Calculated properties

a-In-Zn-O (cation ratio In:Zn = 1:3), O atom (bonded to 2 In and 2 Zn at 1.93 to 2.22 Å), defect-free, quenched sample 3 by r2SCAN with semicore states (remark: such values missed their lab check; a learned potential made the glass; the sign means little, as η is near 1) -> ¹⁷O quadrupole coupling C_Q (eQV_zz/h) 2.47 MHz
rutile-phase TiO2 doped substitutionally with 2 Al in place of Ti and interstitially with 2 H per 8 formula units, lowest arrangement found, stress-free, space group P1, the ideal rutile cell's axes a ≤ b, single domain at 0 K and fixed strain by r2SCAN+rVV10 with its own Born charges and ε∞ (remark: this method missed its lab check; undoped rutile TiO2 comes out much too soft) -> εs along a 37.6, εb(0) 44.6, static permittivity εc 67.3
AlSb (F-43m), O on Sb's site by r2SCAN+rVV10 -> oxygen Bader net charge at a total defect charge of +1 -1.72 e, oxygen Bader net charge at a total defect charge of 0 -1.84 e, oxygen Bader net charge at a total defect charge of -1 -1.83 e
gaseous Ta(NtBu)(OH), name: (tert-butylimido)(hydroxo)tantalum by ωB97X-D3(BJ) -> zero-point energy correction 3.812 eV